Within DFT (r2SCAN), monoclinic Ca2Co2Ge2N (C2/m) is found to have a nearest-neighbour Co–N distance of 1.77 Å, a nearest-neighbour Co–Ge distance of 2.37 Å and a nearest-neighbour Ca–N distance of 2.56 Å.

Within DFT (r2SCAN), hexagonal Hf3Ti3CoTe2 (P-62m) is found to have a nearest-neighbour Ti–Co distance of 2.47 Å and a nearest-neighbour Hf–Te distance of 2.89 Å.

Within DFT (r2SCAN), monoclinic Rb2CmTe3O12 (C2/m) is found to have a nearest-neighbour Te–O distance of 1.87 Å, a Cm–O nearest-neighbor distance of 2.15 Å and a nearest-neighbour Rb–O distance of 3.09 Å.

Within r2SCAN+U, tetragonal Rb2NpF8 (I4/mmm) is found to have a nearest-neighbour Np–F distance of 2.12 Å and a nearest-neighbour Rb–F distance of 2.86 Å.

Within r2SCAN+rVV10, orthorhombic Cs2MnGaS4 (Fddd) is found to have a nearest-neighbour Ga–S distance of 2.28 Å, a nearest-neighbour Mn–S distance of 2.29 Å and a nearest-neighbour Cs–S distance of 3.57 Å.

monoclinic NaLi2Ni(CO3)(PO4) (P2_1) was studied in r2SCAN+U, where its nearest-neighbour C–O distance equals 1.28 Å, its nearest-neighbour P–O distance equals 1.53 Å, its nearest-neighbour Li–O distance equals 1.93 Å, its nearest-neighbour Ni–O distance equals 2.02 Å and its nearest-neighbour Na–O distance equals 2.30 Å.

Within DFT (r2SCAN), C15 NpRu2 is found to have a shortest Ru–Ru distance of 2.65 Å and a nearest-neighbour Np–Ru distance of 3.11 Å.

double perovskite Sr2ScNbO6 (P2_1/c) was studied in DFT (r2SCAN), where its nearest-neighbour Nb–O distance equals 1.99 Å, its nearest-neighbour Sc–O distance equals 2.10 Å and its nearest-neighbour Sr–O distance equals 2.54 Å.

Within r2SCAN+rVV10, K2SrThTe4 (P2/m) is found to have a nearest-neighbour Th–Te distance of 3.11 Å, a nearest-neighbour Sr–Te distance of 3.30 Å and a nearest-neighbour K–Te distance of 3.44 Å.

orthorhombic CsZnI3 (Cmc2_1) was studied in r2SCAN+rVV10, where its nearest-neighbour Zn–I distance equals 2.58 Å and its nearest-neighbour Cs–I distance equals 3.94 Å.

Mn2CrGa (Fm-3m) was studied in DFT (r2SCAN), where its nearest-neighbour Mn–Cr distance equals 2.66 Å and its nearest-neighbour Mn–Ga distance equals 2.66 Å.

Within DFT (r2SCAN), monoclinic Pt5As2 (C2/c) is found to have a nearest-neighbour Pt–As distance of 2.43 Å.

Within DFT (r2SCAN), tetragonal Fe6RhPt (P4/mmm) is found to have a nearest-neighbour Fe–Rh distance of 2.53 Å, a shortest Fe–Fe distance of 2.55 Å and a nearest-neighbour Fe–Pt distance of 2.57 Å.

hexagonal ordered Hf0.5Zr0.5Pt3 (P6_3/mmc) was studied in DFT (r2SCAN), where its shortest Pt–Pt distance equals 2.79 Å, its nearest-neighbour Hf–Pt distance equals 2.84 Å and its nearest-neighbour Zr–Pt distance equals 2.84 Å.

Within r2SCAN+rVV10, orthorhombic CsCe2Se5 (Cmcm) is found to have a shortest Se–Se distance of 2.36 Å, a nearest-neighbour Ce–Se distance of 2.86 Å and a nearest-neighbour Cs–Se distance of 3.71 Å.

Sr2RhPt3Ge4 (P-4m2) was studied in DFT (r2SCAN), where its nearest-neighbour Pt–Ge distance equals 2.53 Å, its nearest-neighbour Rh–Ge distance equals 2.53 Å and its nearest-neighbour Sr–Pt distance equals 3.30 Å.

orthorhombic Tl2TeOF4 (Cmcm) was studied in r2SCAN+rVV10, where its nearest-neighbour Te–O distance equals 1.81 Å, its nearest-neighbour Te–F distance equals 2.07 Å, its nearest-neighbour Tl–O distance equals 2.49 Å and its nearest-neighbour Tl–F distance equals 2.69 Å.

Within DFT (r2SCAN), cubic NbMo (Pm-3m) is found to have a nearest-neighbour Nb–Mo distance of 2.79 Å.

Within DFT (r2SCAN), orthorhombic SrLaIn (Pnma) is found to have a nearest-neighbour La–In distance of 3.29 Å and a nearest-neighbour Sr–In distance of 3.61 Å.

Within DFT (r2SCAN), monoclinic Sr4GeBi (C2/c) is found to have a nearest-neighbour Sr–Ge distance of 3.24 Å and a nearest-neighbour Sr–Bi distance of 3.48 Å.

Within r2SCAN+rVV10, monoclinic Cs2NbSe2S (C2/m) is found to have a nearest-neighbour Nb–S distance of 2.37 Å, a nearest-neighbour Nb–Se distance of 2.40 Å and a nearest-neighbour Cs–Se distance of 3.54 Å.

orthorhombic Ac2FeSbO7 (Imma) was studied in r2SCAN+U, where its nearest-neighbour Sb–O distance equals 2.00 Å, its nearest-neighbour Fe–O distance equals 2.06 Å and its nearest-neighbour Ac–O distance equals 2.33 Å.

Within DFT (r2SCAN), Zr4CoPt (P4/mcc) is found to have a nearest-neighbour Zr–Co distance of 2.70 Å and a shortest Pt–Pt distance of 2.75 Å.

Within r2SCAN+rVV10, monoclinic TlSnAsSe3 (P2_1/m) is found to have a nearest-neighbour As–Se distance of 2.57 Å, a nearest-neighbour Sn–Se distance of 2.75 Å and a nearest-neighbour Tl–Se distance of 3.18 Å.